First-principles data

Q: What does r2SCAN+rVV10 with HSE06 band edges give for the Si2CN4 (100)/SrF2 (110) interface?
A: The valence offset (film less substrate) is 3.17 eV and the conduction offset (film less substrate) is -0.14 eV.

Task: estimate the r2SCAN+rVV10 result for F-43m CuCl(100) on F-43m GaP(100), fit 2 (remark: this method missed its lab check).
Answer: valence offset (film less substrate) 0.99 eV and conduction offset (film less substrate) 0.11 eV

Q: What does r2SCAN+rVV10 with HSE06 band edges give for Pca21 PtGeSe(010) on Pnnm RuAs2(101)?
A: The valence offset (film less substrate) is -0.12 eV and the conduction offset (film less substrate) is -0.22 eV.

Q: What does r2SCAN+rVV10 with HSE06 band edges give for the Au2O3 (110)/KTbS2 (10-14) interface (remark: 4f levels left out)?
A: The valence offset (film less substrate) is -0.31 eV and the conduction offset (film less substrate) is -0.95 eV.

Task: estimate the r2SCAN+rVV10 with HSE06 band edges result for the ScAlN2 (100) [wurtzite (11-20)]/PbZrO3 (011) interface.
Answer: valence offset (film less substrate) 0.24 eV and conduction offset (film less substrate) 0.92 eV

Task: estimate the r2SCAN+rVV10 with dielectric-dependent hybrid r2SCAN band edges result for the MgGeP2 (001)/AlInP2 (001) [zincblende (100)] interface, coincidence cell 2 (remark: not checked against measurements).
Answer: valence offset (film less substrate) 0.01 eV and conduction offset (film less substrate) -0.09 eV

Q: What does r2SCAN+rVV10 with dielectric-dependent hybrid r2SCAN band edges give for the AgInS2 (103)/CuGaTe2 (103) interface (remark: not checked against measurements)?
A: The valence offset (film less substrate) is -1.24 eV and the conduction offset (film less substrate) is -0.62 eV.

Q: What does r2SCAN+rVV10 with HSE06 band edges give for the LuTaO4 (11-1)/InTaO4 (11-1) interface?
A: The valence offset (film less substrate) is 0.14 eV and the conduction offset (film less substrate) is 0.48 eV.

Task: estimate the r2SCAN+rVV10 with HSE06 band edges result for P-4m2 Ga2AsP(001) [zincblende (100)] on I41/a SrWO4(001).
Answer: valence offset (film less substrate) 4.49 eV and conduction offset (film less substrate) 0.30 eV

Q: What does r2SCAN+rVV10 with HSE06 band edges give for R-3m B(10-11) on P-3m1 MgBe2N2(0001)?
A: The valence offset (film less substrate) is 2.63 eV and the conduction offset (film less substrate) is -0.75 eV.

Q: What does r2SCAN+rVV10 with HSE06 band edges give for the NaScO2 (0001)/BaPbO3 (110) interface?
A: The valence offset (film less substrate) is 0.45 eV and the conduction offset (film less substrate) is 5.72 eV.

Q: What does r2SCAN+rVV10 with HSE06 band edges give for P-4m2 CdZnTe2(100) [zincblende (110)] on P21/c SrBiO3(10-1)?
A: The valence offset (film less substrate) is 0.24 eV and the conduction offset (film less substrate) is 0.68 eV.